DFT results

Pt2TiO6 (space group C2/m, #12), temperature: 300, mass of: Ti, mass: 16.0
functional: Boltzmann equation in r2SCAN, with Ti's mass set to 16
coherence fraction κ_C/(κ_P + κ_C) at 300 K from r2SCAN BTE calculations with one element's mass modified: 2.16 %
four-phonon contribution to the total scattering rate of heat-carrying phonons at 300 K with one element's mass modified (BTE, r2SCAN): 10.1 %
κ-weighted median phonon MFP at 300 K with mass substitution on one element (Boltzmann transport, r2SCAN meta-GGA): 76.1 nm
lattice thermal conductivity along the a axis at 300 K from the Boltzmann transport equation in r2SCAN with the atomic mass of one element changed: 15.45 W m-1 K-1
κ_L along b at 300 K (r2SCAN, phonon BTE, modified mass for one element): 55.83 W m-1 K-1
r²SCAN Boltzmann transport lattice thermal conductivity κ_lat along c at 300 K with an artificial mass for one element: 9.55 W m-1 K-1